Simulation summary

| Crystal | Symmetry | Case | observed | Theory | Result |
|---|---|---|---|---|---|
| TlNbO3 | Fd-3m | - | - | r2SCAN+rVV10 | theoretical density 7.63 g cm⁻³; decomposition energy ΔEd (compound minus competing phases) 6 meV per atom; atomisation energy per atom 5.89 eV atom⁻¹ |
| tetragonal Li2Mn2O3 | I-4m2 | - | - | r²SCAN | theoretical density 3.83 g cm⁻³; decomposition energy ΔEd (compound minus competing phases) 56 meV per atom; atomisation energy per atom 4.49 eV atom⁻¹ |
| rhombohedral SrEuZr2O6 | R32 | - | - | r2SCAN+rVV10 | theoretical density 6.25 g cm⁻³; decomposition energy ΔEd (compound minus competing phases) 12 meV per atom; atomisation energy per atom 6.97 eV atom⁻¹ |
| Sc2CuSi2 | P4/mbm | - | - | r²SCAN | theoretical density 4.21 g cm⁻³; decomposition energy ΔEd (compound minus competing phases) 74 meV per atom; atomisation energy per atom 4.95 eV atom⁻¹; total DOS at the Fermi energy 0.52 per eV per atom |
| Sr2MnPtO6 | Fm-3m | - | - | r²SCAN | theoretical density 7.35 g cm⁻³; decomposition energy ΔEd (compound minus competing phases) 102 meV per atom; atomisation energy per atom 5.03 eV atom⁻¹; total DOS at the Fermi energy 0.29 per eV per atom |
| Ba4CuO6 | I4/mmm | - | - | r²SCAN | theoretical density 6.22 g cm⁻³; atomisation energy per atom 4.88 eV atom⁻¹; total DOS at the Fermi energy 0.22 per eV per atom |
| orthorhombic Rb2K2O(O2) | Cmmm | - | - | r2SCAN+rVV10 | theoretical density 2.74 g cm⁻³; atomisation energy per atom 2.84 eV atom⁻¹ |
| orthorhombic Cs5GdS4 | Pmmn | - | - | PBE | theoretical density 3.43 g cm⁻³; decomposition energy ΔEd (compound minus competing phases) 17 meV per atom; atomisation energy per atom 3.29 eV atom⁻¹ |
| hexagonal KTaTe3 | P63/mmc | - | - | r2SCAN+rVV10 | theoretical density 6.02 g cm⁻³; decomposition energy ΔEd (compound minus competing phases) 41 meV per atom; atomisation energy per atom 3.99 eV atom⁻¹; total DOS at the Fermi energy 0.40 per eV per atom |
| cubic Li3AsSe4 | P-43m | - | - | r²SCAN | theoretical density 3.57 g cm⁻³; atomisation energy per atom 3.00 eV atom⁻¹ |
| BaPt3Se4 | Pm-3n | no spin | - | r²SCAN | theoretical density 9.55 g cm⁻³; atomisation energy per atom 4.37 eV atom⁻¹; total DOS at the Fermi energy 0.096 per eV per atom |
| orthorhombic PdCuSn | Pnma | - | - | r²SCAN | theoretical density 9.93 g cm⁻³; decomposition energy ΔEd (compound minus competing phases) 116 meV per atom; atomisation energy per atom 3.97 eV atom⁻¹; total DOS at the Fermi energy 0.29 per eV per atom |
| LiNi4O5 | C2/m | - | - | r2SCAN+U | theoretical density 6.02 g cm⁻³; decomposition energy ΔEd (compound minus competing phases) 24 meV per atom; total DOS at the Fermi energy 0.34 per eV per atom |
| Eu2(CN2)Cl2 | C2/m | - | - | r²SCAN | theoretical density 4.80 g cm⁻³; decomposition energy ΔEd (compound minus competing phases) -42 meV per atom; atomisation energy per atom 5.21 eV atom⁻¹ |
| TlAgSe | Pnma | - | density = 8.93 g/cm³ (TiNiSi type, X-ray diffraction) | r²SCAN | theoretical density 8.74 g cm⁻³; decomposition energy ΔEd (compound minus competing phases) -11 meV per atom; atomisation energy per atom 2.81 eV atom⁻¹ |
| tetragonal KAlS2 | I-42d | - | - | r2SCAN+rVV10 | theoretical density 2.21 g cm⁻³; decomposition energy ΔEd (compound minus competing phases) 55 meV per atom; atomisation energy per atom 4.18 eV atom⁻¹ |